Simulation summary

At the r²SCAN level, YTaNi2Sn2 (Pmn2_1) shows an electrons per atom (filled shells, Sn 5s) of 1.3, a band centre from the valence band top (filled shells, Sn 5s) of -7.71 eV, an electrons per atom (filled shells, Sn 5p) of 3.1 and a band centre from the valence band top (filled shells, Sn 5p) of -2.57 eV.

At the r²SCAN level, Sr2Pd4Sn3 (Cmce) shows a states at the Fermi level of 0.43 per eV per atom.

According to r²SCAN, Ti2PdAuAl2 (P-6m2) has an absorption of a small sphere in water (400 to 700 nm) of 18 μm²/μm³ and an absorption of a small sphere in water (700 to 1350 nm) of 5.0 μm²/μm³.

According to r²SCAN, LaRu (P6_3/mmc) has a bulk modulus of 89 GPa.

According to r²SCAN, Cr3Rh4Si (I4/mmm) has a formation energy of -0.37 eV/atom.

According to r²SCAN, TmRu3B2 (P6/mmm) has a bulk modulus of 242 GPa.

According to r²SCAN, Y2PtGe2 (P4/mbm) has a resistivity times mean free path along worst axis of 36.8 ×10⁻¹⁶ Ω m².

At the r²SCAN level, YFe4B (P6/mmm) shows an absorption of a small sphere in water (400 to 700 nm) of 15 μm²/μm³ and an absorption of a small sphere in water (700 to 1350 nm) of 4.5 μm²/μm³.